η2-CuAl(001) (Al/Cu-terminated, axes b < c < a) with an adlayer of N atoms, simulation cell of 1.23 nm² in the surface plane by rev-vdW-DF2 (remark: the surface itself rearranges; at best metastable in rev-vdW-DF2; may be far too high, as forms that rebuild the surface were set aside) => work function Φ at 10.6 nm⁻² 4.21 eV, layer-averaged Bader charge of the adsorbates at a surface density of 10.6 nm⁻² -2.01 e
SnF4 bulk phase in I4/mmm, etch reaction SnF4(s) + 3 CH3COOH(g) → SnF(CH3COO)3(g) + 3 HF(g) by r²SCAN+rVV10 => overall energy of reaction per atom etched 1.34 eV
beta-Ga2O3 in C2/m, No. 12, Sn_Ga–N_O, charge +1, spin 1/2, on the Ga site with 6 O at a mean 2.00 Å and the O site with 3 Ga at a mean 1.87 Å, about Cs symmetry, nucleus: O with 3 Ga at 1.84 to 1.97 Å, 2.91 Å from the atom with the most spin by HSE06 => smallest-magnitude principal value of the ¹⁷O hyperfine tensor -1.22 MHz, ¹⁷O HFC principal value A_ii (second largest in magnitude) -1.25 MHz, ¹⁷O A-tensor eigenvalue of largest magnitude -17.2 MHz, core correction A_1c to the ¹⁷O Fermi-contact hyperfine coupling 4.29 MHz
first intermediate in the aqueous cleavage of the Si-Si bond of SiH2-Si on an edge of a ten-atom cage cut from silicon and capped with H, as on a (100) face (a cluster model of silicon) by OH⁻ with N(CH3)4⁺, 3 further explicit waters, etchant at 1 mol/L, its parts already together, associative path; at this point: adduct by ωB97M-V/SMD//B3LYP-D4 => Si-Si WBO (bond to leaving group) 0.43, IAO charge on the central Si atom 0.70 e, intrinsic atomic orbital (IAO) charge of the departing silicon -0.27 e, Si-O WBO (newly formed bond) 0.52
Hf(NMe2)4 adsorbed on bare InAs(110), coverage 0.64 per nm², intact by r²SCAN+rVV10 => min. d(Hf–As), adsorbate Hf to surface As 2.97 angstrom, min. d(N–In), adsorbate N to surface In 2.31 angstrom, largest-magnitude change in Hf-N bond length on adsorption (signed) 0.159 angstrom, largest-magnitude change in C-N bond length on adsorption (signed) 0.024 angstrom
aqueous-phase reaction of Si(OH)F2-OH with F⁻ that breaks the Si–O bond, explicit solvation by 3 further H2O, 1 mol dm⁻³ etchant, by an associative mechanism by ωB97M-V/SMD//B3LYP-D4 (remark: this method missed its lab check) => activation free energy at 25 °C (largest rise from the reactants or any earlier minimum) 81.3 kJ/mol, common logarithm of the transition-state theory (TST) rate per bond per second in 1 molar etchant at 25 °C -1.4, dilute-limit log k at 25 °C (k = second-order Eyring rate constant per bond in M⁻¹ s⁻¹) 0.9
hydroxylated m-HfO2(-111) surface with terminal OH, bridging OH and H2O coverages of 2.3, 2.3 and 2.3 nm⁻², O atom (bonded to Ru, and to Hf of the surface) of intact adsorbed RuO4, coverage = 0.76/nm2 by r²SCAN ΔSCF on r²SCAN+rVV10 geometries (remark: its lab check passed, but had no case like this; a bond of the surface opens; less sure, as electrons probably drifted into a level that the hole pulls down) => BE(O 1s) relative to E_vac of the surface prior to adsorption (single-line experimental calibration) 535.20 eV, ΔBE(O 1s) vs. the substrate peak 0.46 eV, core-hole screening contribution to the O 1s BE shift relative to the substrate signal -0.96 eV
Co in P63/mmc, No. 194, P_i diffusion, ferromagnetic phase by PBEsol on rescaled RPBE geometries (remark: not checked against measurements) => migration energy for three-dimensional diffusion excluding zero-point energy 0.72 eV, energy barrier to diffusion in 3D with zero-point vibrational energy from RPBE 0.71 eV
In2O3 (amorphous), O atom (bonded to 3 In; 2.78 Å from the defect) at interstitial H (charge +1; as a hydroxyl; nearest metals In at 2.5 Å, In at 2.6 Å, In at 2.7 Å, In at 2.8 Å and In at 2.9 Å) by LAK on r²SCAN geometries (remark: such values missed their lab check; a learned potential made the glass; the sign means little, as η is near 1) => electric quadrupole coupling constant C_Q of the O-17 nucleus -4.35 MHz
the aqueous cleavage of the Si-Si bond of Si(SiH3)(OH)2-SiH3 (a cluster model of silicon) by F⁻, 2 further explicit waters, etchant at 1 mol/L, associative path by ωB97M-V/SMD//B3LYP-D4 (remark: this method missed its lab check) => electronic energy of the exit-channel complex relative to the separated-reactant asymptote -148.1 kJ/mol
bare (110)-oriented surface of rutile-structured TiO2, C atom (in C2H5Zn; bonded to 2 H, C and Zn) of the adsorbed product of the step ZnEt2 → ZnEt* + Et*, coverage = 0.87/nm2 by HSE06 ΔSCF on r²SCAN+rVV10 geometries (remark: its lab check passed, but had no case like this; the product may have lower forms) => BE(C 1s) relative to E_vac of the surface prior to adsorption (single-line experimental calibration) 289.43 eV
amorphous In-Zn oxide (In:Zn = 1:5), O atom (bonded to 4 Zn; 2.81 Å from the defect) at interstitial H (charge -1; as a hydroxyl; nearest metals Zn at 2.3 Å, Zn at 2.3 Å, Zn at 2.5 Å, Zn at 2.5 Å and In at 2.6 Å) by HSE06 on r²SCAN geometries (remark: such values missed their lab check; a learned potential made the glass; it may ionize in a larger cell; metals trap two of the electrons, and in HSE06 such forms are almost never as stable as charge +1) => electric quadrupole coupling constant C_Q of the O-17 nucleus -0.82 MHz
AlN(0001), with OH on three in four of the top Al atoms and H2O on the rest, Al atom (bonded to 3 Cl, and to 3 O of the surface) of intact adsorbed AlCl3, coverage 1.00 per nm² by r²SCAN ΔSCF on r²SCAN+rVV10 geometries (remark: its lab check passed, but had no case like this; the slab has an unscreened polarization field; the surface is metastable, as it has a lower form; the slab's own field lowers the top's lines by roughly 0.55 eV against the substrate's; its calibration, in a metal, may not carry over; a bond of the surface opens) => BE(Al 2p3/2) relative to E_vac of the surface prior to adsorption (single-line experimental calibration) 79.34 eV
Ca/Hf co-doped rocksalt Al0.75Sc0.25N with 8.33% Ca and 8.33% Hf on the cation sites, σ = 0, single SQS configuration, Al28Sc12Hf4Ca4N48 by r²SCAN+rVV10 => ECN of Hf 5.9, average length of bonds to Hf 2.171 angstrom, ECN of N 5.5, average length of bonds to N 2.116 angstrom
β-Si3N4(0001) with 6.0 NH2 and 6.0 NH per nm², reaction N-H* + SiH3Cl → N-SiH3* + HCl (first ligand exchange), 1.50 nm² cell by transition-state theory on HSE06-D3(BJ)//r²SCAN+rVV10 with a CCSD(T) cluster correction (remark: r2SCAN+rVV10 missed its lab check on barriers; this method's largest rise lies between other states) => log10 k (s⁻¹) from an intermediate, T = 100 °C 5.5, log10 k (s⁻¹) from an intermediate, T = 200 °C 7.0, log10 k (s⁻¹) from an intermediate, T = 300 °C 7.9, log10 k (s⁻¹) from an intermediate, T = 400 °C 8.6
zero-bias junction of FE HfO2(001) (Pca2_1) with Ti-terminated TiN(111) on both sides, 8 cation planes thick, rock-salt TiN strained to fit the film, abrupt single-domain model, polarization counted from cubic fluorite, with 1 O added for each outermost cation at its top interface, polarized toward the top interface, planes counted from the interface that the polarization points away from by r²SCAN+rVV10 (remark: not checked against measurements) => g(E_F) for cation layer 1 0.24 per eV per cation, g(E_F) for cation layer 2 0.011 per eV per cation, g(E_F) for cation layer 3 0.0013 per eV per cation, g(E_F) for cation layer 4 0.00012 per eV per cation, g(E_F) for cation layer 5 8.2e-05 per eV per cation, g(E_F) for cation layer 6 0.00085 per eV per cation
hexagonal La2O3, Al_La–Al_La, charge +1, spin 1/2, about C1 symmetry, nucleus: O with 4 La at 2.37 to 2.48 Å, 2.96 Å from the atom with the most spin by r²SCAN on HSE06 geometries (remark: in a test radical the isotropic part was over 25% off the all-electron value) => ¹⁷O isotropic hyperfine coupling constant -5.07 MHz, A_dip(¹⁷O) (A∥ = A_iso + 2A_dip) -6.11 MHz
alpha-quartz GeO2 in P3121, Al on Ge's site next to F on O's site, charge +1, spin 1/2, about C1 symmetry, nucleus: Ge with 4 O at 1.72 to 1.84 Å, 1.84 Å from the atom with the most spin by r²SCAN on HSE06 geometries (remark: HSE06, which gave the structure, may spread the hole too far) => ⁷³Ge quadrupolar coupling constant -44.5 MHz, spin density integrated over the atom's Voronoi cell -0.009 electrons
surface reaction CH3CH(CH3)OH_ads → CH3CH(CH3)O_ads + H_ads on Ru(0001) with 9.8 × 10¹⁴ cm⁻² of preadsorbed CO, simulation cell of 1.02 nm² in the surface plane by optB88-vdW//rev-vdW-DF2 (remark: the same calculation in rev-vdW-DF2 missed its lab check on clean surfaces' barriers; the barrier may be too high, as the path starts above the reactants' lowest state; any barrier to entering the layer is left out) => transition-state energy relative to the gas-phase reactant -0.10 eV
gas-phase reaction of copper acetylacetonate, Cu(acac)2, with atomic oxygen to form Cu(CH3C(O)CHC(CH2)O)(acac) and OH, acac: acetylacetonate by transition-state theory with Eckart tunneling on PBE0-D3(BJ)//ωB97X-D3(BJ) (remark: not checked against measurements) => base-10 logarithm of the bimolecular rate constant in cm³/(molecule·s) at 100 °C for the quartet pathway in the high-pressure limit -12.0, base-10 logarithm of the bimolecular rate constant in cm³/(molecule·s) at 200 °C for the quartet pathway in the high-pressure limit -11.9, base-10 logarithm of the bimolecular rate constant in cm³/(molecule·s) at 300 °C for the quartet pathway in the high-pressure limit -11.9, base-10 logarithm of the bimolecular rate constant in cm³/(molecule·s) at 400 °C for the quartet pathway in the high-pressure limit -11.8
Ga on Hf's site near the interface of amorphous HfO2 on amorphous In3GaZn2O8, 1.4 Å into the amorphous HfO2 from interface 1, at a site bonded to 6 O by TASK (remark: one site in one model; one charge is only metastable; the glass itself may hold the carrier; the same calculation in HSE06 missed its lab check) => ε(0/-1) − E_VBM, a-In3GaZn2O8 -0.90 eV
gas-phase formation of Ti(NH2)2Cl2 and HCl from Ti(NH2)Cl3 and NH3 by protonolysis by transition-state theory with Eckart tunneling on CCSD(T)//ωB97X-D3(BJ) (remark: the same calculation in ωB97M-V missed its lab check on rates; its basis overbinds saddles with such heavy atoms, so the barrier is probably too low) => log10(k_∞/cm³ molecule⁻¹ s⁻¹) at 100 °C -23.3, log10(k_∞/cm³ molecule⁻¹ s⁻¹) at 200 °C -21.4, log10(k_∞/cm³ molecule⁻¹ s⁻¹) at 300 °C -20.1, log10(k_∞/cm³ molecule⁻¹ s⁻¹) at 400 °C -19.1
polar orthorhombic (Pca21) Hf0.5Zr0.5O2 with Ba on 3.12% of the cation sites and compensating vacancies on 1.56% of the O sites, in-plane cell vectors of the polar phase's (001) plane scaled by +3% biaxial strain, own orientation of lowest energy, one special quasi-random Zr16Hf15BaO63 cell by HSE06 on r²SCAN+rVV10 geometries (remark: not checked against measurements) => offset of the highest occupied level from that of the polar Pca2_1 film, aligned at the anions -0.15 eV, conduction-band-minimum shift from the polar Pca21 film's value, anion-aligned 0.15 eV
Si(110) with adsorbed H covering the rest of the surface, band of the symmetric Si-Cl stretch of Cl bonded to Si (mixed with the Si-Si stretch of Si bonded to three Cl and Si; the higher in wavenumber of 2 such; one mode per cell) at the reacting site after the step SiCl4(g) → SiCl3* + Cl* (at two bonded surface atoms (bare Si and bare Si)), lateral cell size 1.3 nm² by r²SCAN+rVV10 (remark: not checked against measurements; the product may have lower forms) => I_IR per cell (E ⊥ surface) 46 km/mol